At the LAK on r2SCAN geometries level, an In atom (bonded to 5 O; 3.82 Å from the defect) at an O vacancy (charge 0; the missing O was bonded to 4 In; nearest metals In at 1.7 Å, In at 2.2 Å, In at 2.4 Å, In at 2.8 Å and In at 3.3 Å) in amorphous oxide of In and Ga in the atomic ratio 3:1 (remark: such values missed their lab check, which had only other elements; a learned potential made the glass; it may ionize in a larger cell) shows a ¹¹⁵In quadrupole coupling C_Q (eQV_zz/h) of 360 MHz. At the r2SCAN+rVV10//rev-vdW-DF2 level, the reaction CH3OH* → CH3O* + H* on Ir(111) precovered with 2.9 PF3 per nm² (1.03 nm² cell) (remark: the same calculation in rev-vdW-DF2 missed its lab check on clean surfaces' barriers; any barrier to entering the layer is left out) shows a transition-state energy referenced to the vapour-phase reactant of -0.12 eV. At the PBE0-D3(BJ)/SMD//B3LYP-D4 with no outer waters level, the aqueous conversion of [MoO(C2H4NO2)(OH)2(H2O)] (distorted octahedral, doublet, ligand bound by 1 amine N and 1 carboxyl O) to [MoO(C2H4NO2)(OH)2] (square pyramidal, doublet, ligand bound by 1 amine N and 1 carboxyl O) (balanced by liquid water; ligand, in any protonation state: glycinate) (remark: not checked against measurements) shows a standard ΔG at 25 °C of -18.6 kJ mol⁻¹. At the r2SCAN molecular dynamics level, the recoil ejection of Zn from the surface of rearranged form of amorphous InGaZnO4 with OH, then modified (OH replaced by Cl: 3.4 per nm²) (kick along the outward normal to the Zn atom, which has 3 Zn-O and 1 Zn-Cl bonds to the surface and lies 1.79 Å below the highest atom, 1.16 nm² cell at 0 K, one trajectory after a recoil of 14.59 eV, the departing fragment being the kicked atoms with any ligands that hung on them, less any that have broken away) (remark: a learned potential made the glass) shows a spin moment integrated in the departing fragment's atomic spheres at 66.41 fs of 0.17 μB, a spin moment integrated in the departing fragment's atomic spheres at 81.41 fs of 0.27 μB, a spin moment integrated in the departing fragment's atomic spheres at 96.41 fs of 0.32 μB, a spin moment integrated in the departing fragment's atomic spheres at 114.41 fs of 0.30 μB, a spin moment integrated in the departing fragment's atomic spheres at 135.41 fs of 0.27 μB and a spin moment integrated in the departing fragment's atomic spheres at 165.41 fs of 0.33 μB. According to r2SCAN, an O atom (bonded to 1 In and 3 Zn; to 2 In and 2 Zn without the defect; 2.72 Å from the defect) at an O vacancy holding two H (charge +2; as one H on metal and a hydroxyl; the missing O was bonded to 1 In and 2 Zn; nearest metals Zn at 1.7 Å, In at 2.1 Å, Zn at 2.5 Å, In at 3.4 Å and In at 3.5 Å) in amorphous oxide of In and Zn in the atomic ratio 2:1 (remark: such values missed their lab check; a learned potential made the glass) has a C_Q(¹⁷O) of -2.03 MHz and a quadrupolar asymmetry parameter η_Q of 0.56. At the HSE06 level, interstitial hydrogen near the interface between amorphous Y2O3 and the underlying amorphous SiO2 (3.8 Å from interface 1 in a-Y2O3, bonded to 1 O for q = +2 and to 3 Y for q = -1) (remark: one site in one model; a metastable level; includes a wider rearrangement of the stack; the H stays a proton, with its electrons on the stack's own atoms; not converged with the cell's size; this method missed its lab check; includes rebonding) shows a Franck–Condon (vertical) transition level from charge 0 to +1, above E_v of a-Y2O3 of 2.75 eV, a reorganization energy in the final charge state, q = 0 → +1 of 1.31 eV and a mass-weighted atomic displacement on charge capture or emission, ΔQ (+1/0) of 13.3 amu^½ Å. At the G0W0@ωB97X-D3(BJ)//ωB97X-D3(BJ) level, gaseous ZnEt2(NCMe) (name: (acetonitrile)diethylzinc) (remark: not checked against measurements) shows a vertical ionization energy from occupied level 20 (counted from the HOMO, degenerate levels as one) of 23.0 eV, a vertical ionization energy from occupied level 21 (counted from the HOMO, degenerate levels as one) of 25.6 eV and a vertical ionization energy from occupied level 22 (counted from the HOMO, degenerate levels as one) of 29.3 eV. According to HSE06 ΔSCF on r2SCAN+rVV10 geometries, a Ta atom (in C6H19N3OTa; bonded to 3 N and O, and to 2 O of the surface) of the adsorbed product of the step O-Ta(NMe2)4* + H2O → O-Ta(NMe2)3(OH)* + HNMe2 (earlier: Ta(NMe2)5 binds at O-H and loses NMe2 as HNMe2) on non-crystalline Ta2O5 carrying 4.7 OH per nm² of surface (adsorbed at a surface density of 0.79 × 10¹⁴ per cm²) (remark: its lab check passed, but had no case like this; one small patch, and a learned potential made the glass; the surface is metastable, as it has a lower form; the product may have lower forms; less sure for a transition metal in a compound) has a Ta 4f7/2 BE shift from the substrate signal of -1.37 eV. According to r2SCAN on HSE06 geometries, the Li–vacancy complex (Li_Zn–V_O) in zincite (ZnO) (charge 0, spin 1/2, about Cs symmetry, nucleus: O with 4 Zn at 1.94 to 1.99 Å, 1.94 Å from the atom with the most spin, mean of 2 alike, the higher in isotropic coupling's size of 2 such) (remark: this charge is never the stable one) has a ¹⁷O quadrupole coupling constant of -0.76 MHz and a N↑ − N↓ in the atom's Voronoi cell of 0.035 electrons. At the RPBE on r2SCAN geometries level, La diffusing by the vacancy mechanism in Al1 C1 Ti2 (P63/mmc) (substitutional on the Al site, paired with V_Al) (remark: the same calculation in r2SCAN missed its lab check) shows a diffusion activation energy at constant vacancy concentration of 0.33 eV. According to HSE06 on r2SCAN geometries, an O atom (bonded to 2 In, 1 Ga and 1 Zn at 1.86 to 2.45 Å) in amorphous In-Ga-Zn-O (In:Ga:Zn = 2:3:1) (defect-free quenched configuration #8) (remark: such values missed their lab check; a learned potential made the glass) has a C_Q(¹⁷O) of -1.29 MHz. According to transition-state theory on r2SCAN+rVV10, an isolated Co adatom on Mo(110) whose top layer contains Zn at a fraction of 1/4 (remark: not checked against measurements; the added element's arrangement is assumed) has a single-path hopping rate in the most favourable direction at 25 °C of 40 s⁻¹, a single-path hopping rate in the most favourable direction at 100 °C of 5800 s⁻¹, a single-path hopping rate in the most favourable direction at 250 °C of 1.7e+06 s⁻¹ and a single-path hopping rate in the most favourable direction at 400 °C of 4e+07 s⁻¹. At the HSE06 level, the Ga–S complex (Ga_Si–S_O) in low quartz (SiO2) (charge +2, spin 1/2, about C1 symmetry, nucleus: O with 1 Si at 1.62 Å and 1 Ga at 1.75 Å, 2.78 Å from the atom with the most spin) shows a ¹⁷O principal hyperfine coupling constant (smallest in magnitude) of -13.0 MHz, a ¹⁷O HFC principal value A_ii (second largest in magnitude) of -13.1 MHz, a ¹⁷O A-tensor eigenvalue of largest magnitude of -32.0 MHz and a core-polarisation term of the isotropic ¹⁷O HFCC of 4.83 MHz. At the HSE06 level, an O vacancy complexed with added fluorine near the interface of a HfO2 film with its Si(001) substrate (2.7 Å into amorphous HfO2 from interface 1, the upper Si(001) face against HfO2) (remark: one site in one model) shows a M_tot (spin) for charge state +1 of 0.00 μB, a F–Hf bond length, the shortest bond of the F atom, in charge state +1 of 2.212 Å and an IAO charge of the F atom, charge state +1 of -0.49 e. At the rev-vdW-DF2 level, the reaction Zr(CH3)2(Cp)* → Zr(CH3)2* + (Cp)* on Si-terminated ZrSi2(021) (axes c < a < b) (remark: this method missed its lab check; only an estimate, as no saddle converged) shows an E_TS − E_IS, with the adsorbed reactant as initial state of 1.96 eV. At the HSE06 level, the Ca–S complex (Ca_Ga–S_N) in hexagonal GaN (charge state +1, total spin 1/2, point group approx. Cs) shows a spin population summed over all Ca atoms of 0.04 electrons, a spin population summed over all Ga atoms of -0.02 electrons, a spin population summed over all N atoms of 0.98 electrons and a spin population summed over all S atoms of 0.00 electrons. At the r2SCAN level, an O atom (bonded to 2 Ga and 2 Zn; 2.73 Å from the defect) at an O vacancy (charge +2; the missing O was bonded to 4 Zn; nearest metals Zn at 1.8 Å, Zn at 2.1 Å, Zn at 2.4 Å, Zn at 2.5 Å and Ga at 3.0 Å) in amorphous oxide of Ga and Zn in the atomic ratio 1:1 (remark: not checked against measurements; a learned potential made the glass; without the cell's charged background, about 0.2 eV higher per unit of positive charge; with the core hole its sign may differ) shows an initial-state oxygen 1s core-electron binding energy minus its mean value in the film without defects of 0.69 eV and an initial-state O 1s core-level binding energy shift relative to the same atom in the defect-free structure of 0.22 eV. According to r2SCAN, Au diffusing by the vacancy mechanism in B2 Ti1 (P6/mmm) (substitutional on the Ti site, paired with V_Ti) (remark: not checked against measurements; an upper bound; activation energies built on it missed their lab check) has a migration barrier within the (001) plane of 5.22 eV, an upper bound on the migration barrier for three-dimensional diffusion of 8.75 eV and an E_saddle,max (solute hops) − E_min (solute–vacancy pair) of 0.65 eV. According to ωB97M-V//ωB97X-D3(BJ), the gas-phase protolysis Sc(acac)3 + HI → Sc(acac)2I + Hacac (Hacac: acetylacetone (enol), acac: acetylacetonate) (remark: this method missed its lab check on activation energies) has an enthalpy of the singlet transition state for step 1 of 2 relative to the separated reactants at 298 K of -20.8 kJ mol⁻¹. According to r2SCAN+rVV10, the etch step *Mg + *OH + HCl(g) + H2O(g) → *Mg-Cl + H2O(g) + H2O(g) (HCl turning OH into H2O, with H2O as the proton's relay) on hydroxylated MgO(111), with 13.1 bridging OH per nm² (0.91 nm² cell) has a change in supercell dipole along the outward surface normal, from the pre-reaction surface to the post-reaction surface free of gaseous products of -0.48 e Å. According to r2SCAN+rVV10//rev-vdW-DF2, the reaction Rh(CH2CHCH2)(CO)2* → Rh(CH2CHCH2)(CO)* + CO* on Si-terminated MnP-type RhSi(011) (axes b < a < c) precovered with 20.2 Rh per nm² (slab cell with a surface area of 1.58 nm²) (remark: the same calculation in rev-vdW-DF2 missed its lab check on clean surfaces' barriers; the surface itself rearranges) has a transition-state energy referenced to the vapour-phase reactant of -5.03 eV. At the ωB97M-V//ωB97X-D3(BJ) level, the reactant-side complex (gas-phase ligand exchange, Al(C2H5)(CH3)Cl + Zn(C2H5)2 → Al(C2H5)2Cl + Zn(C2H5)(CH3)) (multiplicity: singlet) (remark: not checked against measurements) shows a H − H(separated reactants) at 298 K of -71.0 kJ mol⁻¹. According to rev-vdW-DF2//r2SCAN+rVV10, the reaction O-GaEt2* + O3 → O-GaEt(OOOEt)* (oxidant's insertion; following O-H* + GaEt3 → O-GaEt2* + C2H6; the grafted Ga is bonded to one O and one OH of the surface) on hydroxylated β-Ga2O3(010), with 5.8 terminal OH and 5.8 bridging OH per nm² (1.37 nm² cell) (remark: not checked against measurements; an electron probably moves on adsorption; its electronic state is in doubt; the surface has already gained unpaired spins) has a ΔE_ads before reaction (negative if bound) of -0.93 eV. According to RPBE ΔSCF on r2SCAN+rVV10 geometries, an F atom (bonded to C; F-C 1.38 Å; one of 2 alike) of intact adsorbed hexafluorobutadiene on clean Ru(0001) surface (adsorbed at a surface density of 0.99 × 10¹⁴ per cm²) (remark: not checked against measurements) has a ΔE_B(F 1s) + Φ(adsorbate-free surface), relative to the average over 2 F bonded to C in gaseous C4F6 of -4.15 eV.